DFT (PBE) run on Nb₃Fe in Pm3̄n, No. 223 finished: maximum local magnetic moment = 1.25 μ_B, net magnetization = 0.00 T, magnitude of the spin polarization at the Fermi level = 0.0 %, FM stabilisation energy against the most favourable competing order = -11 meV per magnetic atom
r2SCAN+U+rVV10 run on tetragonal RbCrF₃ perovskite finished: maximum local magnetic moment = 3.10 μ_B, net magnetization = 0.00 T, FM stabilisation energy against the most favourable competing order = -3 meV per magnetic atom
r2SCAN+U+rVV10 run on RbFeCl₄ in R3, No. 146 finished: maximum local magnetic moment = 3.98 μ_B, net magnetization = 0.00 T, FM stabilisation energy against the most favourable competing order = -113 meV per magnetic atom
r2SCAN meta-GGA run on SrCo₃O₆ in C2/m, No. 12 (remark: the magnetic order is undecided) finished: maximum local magnetic moment = 0.25 μ_B, net magnetization = 0.00 T, magnitude of the spin polarization at the Fermi level = 0.0 %, FM stabilisation energy against the most favourable competing order = 0.0 meV per magnetic atom
r2SCAN meta-GGA run on NiGaO(AsO4) in C2/c finished: maximum local magnetic moment = 1.65 μ_B, net magnetization = 0.00 T, FM stabilisation energy against the most favourable competing order = -1 meV per magnetic atom
DFT (PBE) run on Li₃EuAg₂ in P6/mmm, No. 191 finished: maximum local magnetic moment = 6.86 μ_B, net magnetization = 0.67 T, magnitude of the spin polarization at the Fermi level = 32 %, FM stabilisation energy against the most favourable competing order = 11 meV per magnetic atom
r2SCANh run on LiAgFeF₆ in P4₂nm, No. 102 finished: maximum local magnetic moment = 4.04 μ_B, net magnetization = 0.43 T, FM stabilisation energy against the most favourable competing order = 7 meV per magnetic atom
r2SCAN meta-GGA run on CsMnCrSe₂ in Cccm, No. 66 finished: maximum local magnetic moment = 4.04 μ_B, net magnetization = 0.00 T, FM stabilisation energy against the most favourable competing order = -492 meV per magnetic atom
r2SCAN+U run on K₃MoAsF₅ in C2/m, No. 12 finished: maximum local magnetic moment = 1.57 μ_B, net magnetization = 0.00 T, FM stabilisation energy against the most favourable competing order = -60 meV per magnetic atom
r2SCAN meta-GGA run on CmPdAl in P-62m finished: maximum local magnetic moment = 6.88 μ_B, net magnetization = 0.00 T, magnitude of the spin polarization at the Fermi level = 0.0 %, FM stabilisation energy against the most favourable competing order = -23 meV per magnetic atom
r2SCAN+U+rVV10 run on Ca₂NiO₂Cl₂ in I4/mmm, No. 139 finished: maximum local magnetic moment = 1.60 μ_B, net magnetization = 0.00 T, FM stabilisation energy against the most favourable competing order = -126 meV per magnetic atom
r2SCAN meta-GGA run on K₄IrO₄ in C2/m, No. 12 finished: maximum local magnetic moment = 1.17 μ_B, net magnetization = 0.00 T, FM stabilisation energy against the most favourable competing order = -2 meV per magnetic atom